Computed values

- amorphous InGaZnO4 with 6.9 OH per nm², surface O atom (bonded to Ga and In, and to Al of the adsorbate; 1.2 Å below the adsorbate-free surface's top heavy atom) beside the adsorbed product of the step O-H* + O-AlEt2* → (O)2AlEt* + C2H6 (earlier: AlEt3 monomer binds at O-H and loses Et as C2H6), coverage 0.86 per nm²: r2SCAN+rVV10 (remark: one small patch, and a learned potential made the glass; the surface is metastable, as it has a lower form; the product may have lower forms) bond length d(O-Ga) 1.82 angstrom, bond length d(O-In) 2.11 angstrom, length of the O-Al bond to the adsorbed species 1.87 angstrom